First-principles data

1. Si on C's site near the interface of SiO2 on 4H-SiC(11-20), 0.3 Å into the 4H-SiC from interface 2, at a site bonded to 1 O + 3 Si: DFT-r2SCAN (remark: one site in one model; the same calculation in HSE06 missed its lab check) +1/0 CTL referenced to the 4H-SiC VBM 0.95 eV